Calculated properties

NbWS3Se (Pm, monoclinic), neutral V_Se defect, 36 atoms/cell by TASK → density of states N(E) averaged over approximately E_F ± 0.4 eV 0.301 states/eV per atom
Pd6BBi2 (Fm-3m, cubic), Sn_Bi defect, on 1 of 8 sublattice sites by DFT-PBEsol → density of states N(E) averaged over approximately E_F ± 0.4 eV 0.615 states/eV per atom
Fe4Pt (I4/m, tetragonal) by HSEsol → density of states N(E) averaged over approximately E_F ± 0.4 eV 0.343 states/eV per atom, spin polarization around the Fermi energy -36.57 %, largest atomic spin magnetic moment 3.147 Bohr magnetons
Nb3WV2C6 (Pm), neutral Nb vacancy (site 2 of 3), 24-atom cell by rVV10 → density of states N(E) averaged over approximately E_F ± 0.4 eV 0.397 states/eV per atom
MoAl5 (P6_322, hexagonal), Sn_Al defect (site 2 of 3), on 1 of 30 sublattice sites by DFT-PBEsol → density of states N(E) averaged over approximately E_F ± 0.4 eV 0.204 states/eV per atom
Ti2Cr2Al7Ga5 (I-42m, tetragonal) by TM → density of states N(E) averaged over approximately E_F ± 0.4 eV 0.403 states/eV per atom, spin polarization around the Fermi energy -7.16 %, largest atomic spin magnetic moment 2.216 Bohr magnetons
Ti5Si3 (P63/mcm), C substituting for Si, 1 in 12 by DFT-r2SCAN → density of states N(E) averaged over approximately E_F ± 0.4 eV 0.647 states/eV per atom
CoCu3In6 (P3m1, trigonal) by SG4 → density of states N(E) averaged over approximately E_F ± 0.4 eV 0.324 states/eV per atom
HfZr3WC5 (R3m, rhombohedral), neutral Hf_Zr defect (site 2 of 3), 30 atoms/cell by DFT (LDA) (remark: doubtful: the cells may differ in a second way, such as a distortion that only some of them made, so their differences needn't come from the stated change) → density of states N(E) averaged over approximately E_F ± 0.4 eV 0.225 states/eV per atom
Ca8As5Se (I-4, tetragonal), neutral C_i defect, 28 atoms/cell by HISS → density of states N(E) averaged over approximately E_F ± 0.4 eV 0.058 states/eV per atom
Mg2Pd5P2 (P4/mmm, tetragonal) by DFT-HSE06 → density of states N(E) averaged over approximately E_F ± 0.4 eV 0.180 states/eV per atom
TiPt4S3Se7 (P3m1, trigonal) by GFN1-xTB (tight binding) (remark: doubtful: it relaxed to a cell whose proportions differ from the given one's by over 8%) → density of states N(E) averaged over approximately E_F ± 0.4 eV 0.775 states/eV per atom